DFT results

Compound  Space group  Functional  Volume [Å³/atom]
Sr₂BeSi₂O₇  P4₂/mnm  DFT (r2SCAN)  12.6
YNiAl  P6̄2m  DFT (r2SCAN)  18.1